LaYPd4 [Cmcm]; r2SCAN; modulus of rigidity (G): 37.0 GPa; E-modulus: 99.3 GPa; Poisson ratio (ν): 0.34; crystallographic density D_x: 8.91 g/cm^3; bulk modulus under hydrostatic loading: 104 GPa; universal anisotropy index (5G_V/G_R + K_V/K_R − 6): 0.13
TiCrAg [P4/nmm]; r2SCAN; V/N: 16 Å³/atom
Zr2TiInN [P4/mmm]; r2SCAN; abs(C_Q) for Ti: 57.5 MHz; position of the highest-frequency peak in the titanium NQR spectrum: 12.3 MHz; In-site V_zz: -2.63 ×10²¹ V/m²; (V_xx − V_yy)/V_zz at the In site: 0.00; abs(C_Q) for In: 49.1 MHz; position of the highest-frequency peak in the indium NQR spectrum: 8.18 MHz
CaHf(PO4)2 [P-3m1]; r2SCAN shifted to the HSE06 gap; direct absorption edge (α = 1 μm⁻¹): 5.87 eV; computed absorption onset relative to the band gap: 0.10 eV; direct absorption edge (α = 10 μm⁻¹): 6.74 eV; 589 nm absorption coefficient due to k-conserving transitions: 0.00 per μm; maximum theoretical PV efficiency for a 0.5-micrometer-thick absorber (direct absorption only): 0.0 %
LaPd9Zn3 [C2/m]; r2SCAN; imaginary dielectric function ε_2 (interband only) at 3 eV: 14; imaginary dielectric function ε_2 (interband only) at 5 eV: 5.7
K3La2ThS6 [C2/m]; r2SCAN+rVV10; L*: 42; CIE 1976 a* coordinate: 7; colour coordinate b*: -6; C*_ab: 10
La3Pt2 [R-3m]; r2SCAN+rVV10; volume-specific absorption cross-section σ_abs/V of a small sphere in H₂O (400–700 nm): 31 μm²/μm³; volume-specific absorption cross-section σ_abs/V of a small sphere in H₂O (700–1350 nm): 4.9 μm²/μm³
SrMoMnP2 [I-4m2]; r2SCAN; compression modulus: 78 GPa
AgZn2GaSe4 [I-42m]; r2SCAN; modulus of rigidity (G): 23.9 GPa; E-modulus: 63.5 GPa; Poisson ratio (ν): 0.33; crystallographic density D_x: 5.45 g/cm^3; bulk modulus under hydrostatic loading: 61.9 GPa; universal anisotropy index (5G_V/G_R + K_V/K_R − 6): 0.78
Na4Yb2SiP4 [Cc]; r2SCAN; ħω_p: 0.63 eV; square root of the mean-square Fermi velocity: 1.18 ×10⁵ m/s; λ × ρ_0: 304 ×10⁻¹⁶ Ω m²; minimum plasma energy ħω_p: 0.49 eV; ω_p,max: 0.71 eV; product of bulk resistivity and mean free path (ρ_0λ) along the optimal axis: 256 ×10⁻¹⁶ Ω m²
La4PSe3 [Cmmm]; r2SCAN+rVV10; average QTAIM atomic volume of La: 23.2 Å^3; average QTAIM atomic volume of P: 32.0 Å^3; average QTAIM atomic volume of Se: 33.1 Å^3
FeCuSb4 [P2/m]; r2SCAN; nearest-neighbour bond length d(Fe–Sb): 2.53 Å; nearest-neighbour bond length d(Cu–Sb): 2.64 Å
Sr2PtAuGa4 [Amm2]; r2SCAN; nearest-neighbour bond length d(Pt–Ga): 2.59 Å; nearest-neighbour bond length d(Au–Ga): 2.65 Å; nearest-neighbour bond length d(Sr–Pt): 3.14 Å; nearest-neighbour bond length d(Sr–Au): 3.17 Å
LaYCu4Sn4 [P4mm]; r2SCAN; imaginary dielectric function ε_2 (interband only) at 0.5 eV: 71; imaginary dielectric function ε_2 (interband only) at 0.75 eV: 30; imaginary dielectric function ε_2 (interband only) at 1 eV: 20; imaginary dielectric function ε_2 (interband only) at 1.25 eV: 19; imaginary dielectric function ε_2 (interband only) at 1.5 eV: 18; imaginary dielectric function ε_2 (interband only) at 2 eV: 21
La2Cu3Zn2 [C2/m]; r2SCAN; ħω_p: 3.33 eV; square root of the mean-square Fermi velocity: 3.56 ×10⁵ m/s; λ × ρ_0: 17.2 ×10⁻¹⁶ Ω m²; minimum plasma energy ħω_p: 2.72 eV; ω_p,max: 4.01 eV; product of bulk resistivity and mean free path (ρ_0λ) along the optimal axis: 13.0 ×10⁻¹⁶ Ω m²
KMgBO3 [P213]; r2SCAN; Pugh's ductility index (B/G): 2.38; longitudinal elastic wave velocity (v_l): 6.14 km/s; sound velocity v_T (shear mode): 3.19 km/s; average sound velocity: 3.57 km/s; Θ_D: 449 K; theoretical minimum κ_L: 1.2 W/m·K